Calculated properties

| Formula | Case | Functional | Remark | Result |
|---|---|---|---|---|
| bare Al(111) | surface Al atom (bonded to 8 Al, and to N of the adsorbate; level with the adsorbate-free surface's top heavy atom; one of 2 alike) beside the adsorbed product of the step N2H4 → NHNH2* + H* (N2H4 dissociates at a bond to H), coverage 0.91 per nm² | PBEsol ΔSCF on r²SCAN+rVV10 geometries | its lab check passed, but had no case like this; the product may have lower forms | Al 2p3/2 core-level binding energy (CLBE, Fermi-level reference, aligned to one measured peak) 73.02 eV; Al 2p3/2 relative binding energy (substrate line set to zero) 0.37 eV |
| bare, unpassivated (101̄0) AlN | surface Al atom (bonded to 3 N, and to Cl of the adsorbate; 0.1 Å below the adsorbate-free surface's top heavy atom) beside reacted SiHCl3 (split into Cl2HSi (on Al and N) and Cl (on Al)), coverage 1.08 per nm² | HSE06 ΔSCF on r²SCAN+rVV10 geometries | its lab check passed, but had no case like this; its calibration, in a metal, may not carry over; other products may be lower | BE(Al 2p3/2) relative to E_vac of the surface prior to adsorption (single-line experimental calibration) 77.91 eV |
| Al₂O₃ (amorphous, bare surface) | surface Al atom (bonded to 5 O; 2.4 Å below the adsorbate-free surface's top heavy atom) beside intact adsorbed acetic acid, coverage 0.90 per nm² | PBEsol ΔSCF on r²SCAN+rVV10 geometries | one small patch, and a learned potential made the glass; its calibration, in a metal, may not carry over; at best metastable, as a reacted form is lower | BE(Al 2p3/2) relative to E_vac of the surface prior to adsorption (single-line experimental calibration) 79.95 eV |